Simulation summary

At the DFT (r2SCAN) level, AgNi3Sr2As4 in P-4m2, no. 115 shows a V/N of 18.3 Å³/atom.
According to r²SCAN+U, NiYO3 in P63cm, no. 185 has a Drude plasma energy ħΩ_p of 0.36 eV, a root-mean-square Fermi velocity of 1.25 ×10⁵ m/s, a ρλ of 535 ×10⁻¹⁶ Ω m², a smallest principal plasma frequency of 0.07 eV, a ħω_p (max) of 0.44 eV and a ρ0λ along the best axis of 365 ×10⁻¹⁶ Ω m².
According to r²SCAN+rVV10, Mn2HfTe4 in C2/m has a normalized volume derivative of the magnetic moment, (V/M)(dM/dV) of 0.20 and a bulk modulus of 46.3 GPa.
At the DFT (r2SCAN) level, Li7SbO6 in R3, no. 146 shows a K0 of 98 GPa.
At the DFT (r2SCAN) level, GaNiHf4 in P4/mcc, no. 124 shows a nearest-neighbour Ga–Ga distance of 2.62 angstrom, a nearest-neighbour Ni–Ni distance of 2.62 angstrom and a NN Hf–Ni separation of 2.72 angstrom.
At the r²SCAN+rVV10 level, LaAc2P3 in Immm shows a NN La–P separation of 3.05 angstrom and a NN Ac–P separation of 3.11 angstrom.
At the DFT (r2SCAN) level, SnNb4C2Te in P-6m2, no. 187 shows an imaginary part of the interband dielectric function at 0.5 eV of 58, an imaginary part of the interband dielectric function at 0.75 eV of 33, an imaginary part of the interband dielectric function at 1 eV of 46, an imaginary part of the interband dielectric function at 1.25 eV of 34, an imaginary part of the interband dielectric function at 1.5 eV of 28 and an imaginary part of the interband dielectric function at 2 eV of 20.
According to r²SCAN+U, Sr2InPuO6 in P21/c has a net magnetic moment μ of 0.30 μ_B/atom.
At the r²SCAN+rVV10 level, Au6Rb4S5 in P-62c, no. 190 shows an E_form of -0.71 eV atom⁻¹.
According to DFT (r2SCAN), ZrOSe in P213, no. 198 has a formation energy relative to the convex hull of 34 meV/atom, a cohesive energy of 6.31 eV atom⁻¹ and a ρ of 6.19 g cm⁻³.
At the r²SCAN+rVV10 level, In2PbBr2Cl2 in C2/m, no. 12 shows a V/N of 32.8 Å³/atom.
According to r²SCAN+U, UBaK2I8 in P2/m, no. 10 has a principal EFG component Vzz at the K site of 1.22 ×10²¹ V/m², an asymmetry parameter η of the K EFG tensor of 0.19, an absolute value of the nuclear quadrupole coupling constant of potassium of 1.78 MHz, a highest-frequency K NQR line of 0.895 MHz, a principal EFG component Vzz at the Ba site of -12.5 ×10²¹ V/m² and an asymmetry parameter η of the Ba EFG tensor of 0.59.
According to DFT (r2SCAN), Al6Au3Y2 in P-62m, no. 189 has a K0 of 100 GPa.
According to r²SCAN+rVV10, HfCaSe3 in P63/mmc, no. 194 has a mean Ca Bader volume of 17.4 Å³, a mean Hf Bader volume of 12.6 Å³ and a mean Se Bader volume of 33.8 Å³.
According to r²SCAN + spin-orbit coupling, Cd2Fr2S3 in C2/m, no. 12 has a r²SCAN bandgap including SOC of 1.70 eV.
At the DFT (r2SCAN) level, Pd5Fe4 in P63/mcm, no. 193 shows a V/N of 14.1 Å³/atom.